DFT results

When the gas-phase dissociative ionization e⁻ + GaCl2(OMe) → GaCl(OMe)⁺ + Cl + 2 e⁻ is calculated with B2GP-PLYP-D3(BJ)//ωB97X-D3(BJ) (remark: not checked against measurements), the reaction threshold energy from thermochemistry at 0 K is 11.90 eV.
When one impact of a neutral 25 eV Ar atom on initially adsorbate-free p(2×2) asymmetric-dimer Si(100) slab with F added at an areal density of 13.5 nm⁻² (incident along the normal, aimed at a point 0.1 Å from the highest Si atom, on a line that passes 1.30 Å from F 0.8 Å above the top and 1.50 Å from F 0.6 Å above the top, slab at 0 K) is calculated with r2SCAN molecular dynamics (remark: not checked against measurements; one trajectory, not a mean), the rotational and vibrational kinetic energy of the SiF2 ejected from the front (as it comes clear) is 0.66 eV.
When Cl substituting for Co at the coincidence interface of Si-terminated CoSi2(111) with Si-terminated 3C-SiC(111) (substituting for Co 1.9 Å from the interface plane, one solute atom per 1.10 nm², matched at 9:13 surface cells, rotated by 13.9°, SiC strained by 1.5% and 1.5%) is calculated with r²SCAN (remark: not checked against measurements; an idealized interface, with no sites tried inside the SiC; a lower, rearranged form isn't counted), the segregation energy relative to a substitutional site in bulk CoSi$_2$ (negative = favorable segregation) is -0.83 eV.
We ran r²SCAN on an O atom (bonded to 1 In, 1 Ga and 2 Zn at 1.85 to 2.20 Å) in In-Ga-Zn oxide (amorphous, 2:1:1 metal atomic ratio) (defect-free, quenched sample 3) (remark: such values missed their lab check; a learned potential made the glass) and found that its C_Q (e²qQ/h) of ¹⁷O is 2.90 MHz and its η$_Q$ is 0.85.
We ran HSE on the $\mathrm{Sn_{Ga}}$-$\mathrm{V_{Ga}}$ complex in wurtzite GaN (space group P6$_3$mc) (net spin 3 μB at charge +1 and 2 μB at charge 0) (remark: the spin is unsure) and found that its offset ΔQ of the potential energy curve minima for charge states +1 and 0 is 1.97 amu^½ Å and its max. atomic displacement, +1/0 is 0.15 angstrom.
When the adsorbed product of the step O-Zr(NMe2)3* + NH3 → O-Zr(NH2)(NMe2)2* + HNMe2 (earlier: Zr(NMe2)4 binds at O-H and loses NMe2 as HNMe2) on hydroxylated α-cristobalite SiO$_2$(101) (single silanols, 4.9 OH/nm²) (coverage 0.61 per nm²) is calculated with r2SCAN on r2SCAN+rVV10 geometries (remark: the product may have lower forms), the vacuum level with the adsorbate relative to that of the adsorbate-free surface is -0.47 eV.
We ran ωB97M-V//ωB97X-D3(BJ) on the gas-phase dissociative ionization e⁻ + MgEt(OH) → Mg(OH) + C2H5⁺ + 2 e⁻ (remark: not checked against measurements) and found that its reaction threshold energy from thermochemistry at 0 K is 10.50 eV.
When the elementary step CHC* → CH* + C* on TiN(100) with mixed N/Ti termination is calculated with harmonic transition-state theory on r2SCAN+rVV10//rev-vdW-DF2 (remark: the same calculation in rev-vdW-DF2 missed its lab check on barriers), the log10 of the rate constant of the forward reaction in s⁻¹ at 200 °C is -10.4, the log10 of the rate constant of the forward reaction in s⁻¹ at 300 °C is -6.6, the log10 of the rate constant of the forward reaction in s⁻¹ at 400 °C is -4.0 and the log10 of the site-normalized backward rate constant in s⁻¹ at unit coverages, 300 °C is 8.3.
We ran HSE06 on r2SCAN+rVV10 geometries on the Zr-on-Hf substitutional defect at a head-to-tail 90° domain wall parallel to (011) in polar o-phase (Pca21) HfO$_2$ (a twin that exchanges b and c, by the operation (a,c,b), charge 0, defect at (0.5, 0.5, 0) of the non-polar parent's cell, one defect per 74 Å² of wall) (remark: not checked against measurements) and found that its defect binding energy at the domain wall, where positive values favour binding is 0.039 eV and its defect energy offset between the two domains, magnitude is 0.000 eV.
We ran r2SCAN+rVV10 on zinc blende Al0.75Sc0.25N with Ca on 2.08% of the cation sites and Hf on 2.08% of the cation sites (stress-free, one quasi-random Al34Sc12HfCaN48 cell) and found that its average effective coordination number of Hf is 4.0, its mean bond length at Hf sites is 2.041 angstrom, its average effective coordination number of N is 3.8 and its mean bond length at N sites is 1.942 angstrom.
We ran ωB97X-D3(BJ) on gaseous YI2(OH) (name: hydroxodiiodoyttrium) and found that its Y partial atomic charge (Hirshfeld) is 0.78 e, its Hirshfeld atomic charge of each I is -0.26 e and its Hirshfeld charge on the OH ligand is -0.27 e.
When the surface reaction Mo((CH$_3$)$_3$CN)_ads → Mo_ads + (CH$_3$)$_3$CN_ads on Mo(110) is calculated with RPBE//rev-vdW-DF2 (remark: a bond is so stretched that an adsorbate may be little more than its pieces; a ligand is bound by another atom than usual; the saddle has no imaginary mode on a rigid slab; the barrier may be far too high, as the path may not begin at the reactant's lowest pose), the activation energy from the adsorbed reactant is 0.61 eV.